Simulation summary

We ran r²SCAN on B-type promethia and found that its formation energy from the elements is -3.7 eV per atom.

When ZrY2Sb3 in I4/mmm is calculated with r2SCAN+rVV10, the formation energy from the elements is -1.1 eV per atom.

When GaScYGe in Amm2 is calculated with r²SCAN, the formation energy from the elements is -0.8 eV per atom.

When AuTi6C4 in Cmcm is calculated with r²SCAN, the formation energy from the elements is -0.9 eV per atom.